Compound & Symmetry & Case & Theory & Remark & Result \\
\hline
aqueous oxidation of the Si-Si bond of SiH2(OH)-SiH2PH2 (a cluster model of phosphorus-doped silicon) by H2O2 & - & extra explicit H2O: 3, etchant: 1 mol/L, reaction type: multistep oxidation & PBE0-D3(BJ)/SMD//B3LYP-D4 & this method missed its lab check & Gibbs free energy of activation ΔG‡ at 25 °C for the greatest climb from the reactants or any previously reached minimum 79.5 kJ/mol; log₁₀(k$_{TST}$/s⁻¹) per bond (25 °C, [etchant] = 1 M) -1.1 \\
adsorbed SiCl on tetragonal MoSi$_2$(112) (Si termination, Si precoverage 7.3 nm⁻²) & - & simulation cell of 1.24 nm² in the surface plane & optB88-vdW//rev-vdW-DF2 & the same calculation in rev-vdW-DF2 missed its lab check on clean surfaces; the surface itself rearranges; the layer rearranges into a lower form than its reference; the search may have missed a lower arrangement of the layer & formation energy w.r.t. SiH$_4$(g) + HCl(g) + H$_2$(g) -1.03 eV; adsorption energy penalty vs. the clean surface (positive = weaker binding) -0.05 eV \\
InP & F-43m & Si on In's site at the antiphase boundary on (110), after sliding sideways from the ideal structure, charge +1 & r²SCAN & - & Bader charge on Si at the site closest to the fault plane 1.20 e; nearest-neighbour distance of Si at the site closest to the fault plane 2.294 angstrom; QTAIM charge of Si at a site remote from the fault 1.90 e; Si nearest-neighbour distance far from the fault plane 2.304 angstrom \\
amorphous HfO2 with 6.7 OH per nm² & - & reaction O-H* + HfI4 → O-HfI3* + HI at a full inhibitor layer of (dimethylamino)trimethylsilane (bound by SiMe3(NMe2) + H* → SiC3H9* + C2H7N; 2.5 per nm²), 1.19 nm² cell & HSE06-D3(BJ)//r2SCAN+rVV10 & not checked against measurements; one patch of a glass that a learned potential made & E$_{TS}$ − E(separated reactants) -0.13 eV; reaction barrier from the adsorbed state 1.44 eV; shift of the transition-state energy by the inhibitor, inhibited less uninhibited surface, each at its best site 2.48 eV; adsorbed-product state energy with respect to the isolated reactants -1.50 eV; net reaction energy with reactants and products at infinite separation -1.06 eV \\
gas-phase dissociation NbO(OMe) → NbO + OCH3 & - & - & PBE0-D3(BJ)//ωB97X-D3(BJ) & not checked against measurements & 0 K bond dissociation energy 3.97 eV \\
amorphous InGaZnO$_4$ (a-InGaZnO$_4$) & - & In atom (bonded to 6 O; to 5 O without the defect; 3.95 Å from the defect) at an O vacancy holding two H (charge 0; as two H on metals; the missing O was bonded to 1 Ga and 2 Zn; nearest metals Zn at 1.5 Å, Zn at 2.7 Å, Zn at 2.8 Å, Zn at 3.5 Å and Ga at 3.5 Å) & r²SCAN & such values missed their lab check, which had only other elements; a learned potential made the glass; the structure isn't a minimum in HSE06; includes a lasting rearrangement of the glass & nuclear quadrupole interaction constant C_Q(¹¹⁵In) -150 MHz; EFG asymmetry parameter η 0.04 \\
SiBr$_3$Cl* → SiBr$_3$* + Cl* on the Si-terminated NbSi$_2$(10-12) surface & - & - & rev-vdW-DF2 & this method missed its lab check; the path may rise further; only an estimate, as no saddle converged & barrier height from the adsorbed reactant to the transition state 0.36 eV; TS energy vs. gas-phase reactant -0.14 eV \\
the reaction CH* → C* + H* on Pt(111) & - & - & optB88-vdW//rev-vdW-DF2 & the same calculation in rev-vdW-DF2 missed its lab check & barrier height from the adsorbed reactant to the transition state 1.30 eV \\